First-principles data

Formula  Space group  Functional  Result
ScZrPt₂Zn₂  P3̄m1  r²SCAN  quadrupole coupling size (Zr) 8.08 MHz; highest NQR line (Zr) 2.42 MHz; field gradient Vzz (Zn) 10.4 ×10²¹ V/m²; field gradient's asymmetry (Zn) 0.00; quadrupole coupling size (Zn) 30.8 MHz; highest NQR line (Zn) 9.24 MHz
HgInUCl6  P-31c  r²SCAN+rVV10  quadrupole coupling size (Cl) 7.98 MHz; highest NQR line (Cl) 4.38 MHz
Mn2Pt3Cu  Pmmm  r²SCAN  quadrupole coupling size (Cu) 5.64 MHz; highest NQR line (Cu) 2.97 MHz
ScZr₂Ni₉  R3̄m  r²SCAN  quadrupole coupling size (Zr) 7.87 MHz; highest NQR line (Zr) 2.36 MHz